{"compound": "RuSi", "space_group": "Pm-3m, no. 221", "system": "Ar trapped at a vacancy of Si", "method": "r²SCAN", "remark": "not checked against measurements; the small cell strains the interstitial, raising its energy", "log10 of the vacancies per host atom needed to trap half of the Ar (100 °C)": -83.7, "log10 of the vacancies per host atom needed to trap half of the Ar (400 °C)": -45.9, "log10 of the vacancies per host atom needed to trap half of the Ar (800 °C)": -28.4}